Calculated properties

We ran r2SCAN on La4BiO4(SO4)(OH)S2 [Pc] and found that its density is 5.73 g/cm³, its energy above competing phases is 32 meV/atom and its cohesive energy is 5.65 eV/atom.
When RbKPdP2 [Cmcm] is calculated with r2SCAN+rVV10, the density is 3.68 g/cm³, the energy above competing phases is -15 meV/atom and the cohesive energy is 3.30 eV/atom.
We ran HSE06 on TaCN3 [R-3c] and found that its volume is 9.6 Å³/atom.
When As4OS4 [C2/c] is calculated with r2SCAN+rVV10, the formation energy is -0.25 eV/atom.
When NdPt2Ge2 [I4/mmm] is calculated with r2SCAN+rVV10, the spin polarisation of the current, negative for the minority spin is 0.0 %, the root-mean-square Fermi velocity is 6.07 10⁵ m/s, the lowest plasma frequency of any direction is 4.73 eV, the resistivity times mean free path is 11.9 10⁻¹⁶ Ω m², the resistivity times mean free path, along the best axis is 9.4 10⁻¹⁶ Ω m² and the resistivity times mean free path, along the worst axis is 13.7 10⁻¹⁶ Ω m².
We ran Boltzmann equation in PET-MAD, on a structure that the potential relaxed and DFT didn't on dipotassium sulfide (K2S) [Pnma] (temperature: 300) and found that its share of the lattice thermal conductivity that is tunnelling between modes at 300 K by the Boltzmann equation in a learned potential is 31 %, its share of the heat-carrying phonons' scattering that is by four-phonon collisions at 300 K by the Boltzmann equation in a learned potential is 17 % and its free path beyond which half of the heat is carried at 300 K by the Boltzmann equation in a learned potential is 3.3 nm.
We ran HSE06 on KH4ClF4 [I-42m] and found that its theoretical band gap is 7.52 eV.
When AgSnBSe4 [I-4] is calculated with r2SCAN+rVV10, the lowest optical vibration at Γ is 47 cm⁻¹ and the highest vibration at Γ, with the longitudinal shift is 592 cm⁻¹.
When ZnInGaO4 [R3m] is calculated with r2SCAN, the electronic permittivity is 4.06. Experiment gives ZnInGaO4 (phase not stated) an electronic permittivity of 3.6.
When barium monoselenide (BaSe) [Cmcm] is calculated with HSE06, the theoretical least direct gap is 2.57 eV. When BaSe (phase not stated) is measured, the smallest direct gap is 3.66 eV (2 K, at X).
When Y3NiPt [R3] is calculated with r2SCAN, from the Fermi surface, the mean plasma frequency is 1.64 eV.
When CrB-type SrSi [Cmcm] is calculated with r2SCAN, from the Fermi surface, the mean plasma frequency is 2.27 eV.
When KGa5Sn8O16 [I-4] is calculated with r2SCAN with independent particles and HSE06's gap, at long wavelengths, the long-wave birefringence by independent particles is 0.011 and the long-wave refractive index by independent particles is 1.89.
We ran r2SCAN on Na2CaZrF8 [I-4] and found that its density is 3.51 g/cm³, its energy above competing phases is 21 meV/atom and its cohesive energy is 5.19 eV/atom.
When ZnAlSbSe [Cc] is calculated with r2SCAN, the mean electron effective mass is 0.12 m_e.
When Li2MgH4 [Fd-3m] is calculated with r2SCAN, the formation energy is -0.34 eV/atom.
When Li5P [P6/mmm] is calculated with r2SCAN, the highest vibration at Γ, without the longitudinal shift is 485 cm⁻¹ and the lowest optical vibration is -73 cm⁻¹.
We ran r2SCAN+rVV10 on Sr2Ag2I [R-3m] and found that its density is 5.22 g/cm³, its energy above competing phases is 12 meV/atom, its cohesive energy is 3.09 eV/atom and its states at Fermi level is 0.54 per eV per atom.
When Ca2VN3 [C2/c] is calculated with r2SCAN+rVV10, the net magnetic moment is 0.00 μB/atom.
When KCdAs [P4/nmm] is calculated with r2SCAN, the electronic permittivity by r2SCAN is 8.47.
We ran r2SCAN on LaTh2NiSi [Amm2] and found that its formation energy is -0.45 eV/atom.
We ran r2SCAN on YScAl2C2O2 [R-3m] and found that its density is 4.07 g/cm³, its energy above competing phases is 76 meV/atom and its cohesive energy is 6.36 eV/atom.
When Sr2ZrGeO6 [I4/m] is calculated with r2SCAN, the electronic permittivity is 4.10, the lowest optical vibration at Γ is -16 cm⁻¹ and the highest vibration at Γ, with the longitudinal shift is 826 cm⁻¹.
We ran PBEsol on PbIn2Zr2O4 [P-3m1] and found that its density is 6.07 g/cm³ and its states at Fermi level is 0.24 per eV per atom.
We ran isotropic Eliashberg theory in PBEsol on Ti2CP [P6_3/mmc] and found that its superconducting temperature by isotropic Eliashberg theory is 8.1 K.
We ran r2SCAN+rVV10 on ThCr2Si2-type BaNi2As2 and found that its formation energy is -0.76 eV/atom.
We ran Boltzmann equation in r2SCAN+rVV10 on Hg3Se2Br2 [I2_13] (temperature: 300) and found that its mean lattice thermal conductivity at 300 K by the Boltzmann equation in r2SCAN is 0.47 W/(m K).
When MgBe2Cl6 [C2/c] is calculated with r2SCAN, the electronic permittivity is 2.91.
When lutetium oxysulphide (Lu2O2S) [P-3m1] is calculated with rev-vdW-DF2, the volume is 15.4 Å³/atom.
We ran r2SCAN on K2BaSnTe4 [I-42m] and found that its volume is 38.2 Å³/atom.
When Sr2Ca2SnS5 [C2] is calculated with r2SCAN, the volume is 25.5 Å³/atom.
We ran r2SCAN on lanthanum oxytelluride (La2O2Te) [I4/mmm] and found that its density-of-states mass of the electrons is 4.04 mₑ, its electron mass in the lightest direction is 1.51 mₑ, its electron mass in the heaviest direction is 3.12 mₑ, its electrons' distance to the next band at their edge is 0.11 eV, its density-of-states mass of the holes is 3.34 mₑ and its hole mass in the lightest direction is 0.42 mₑ.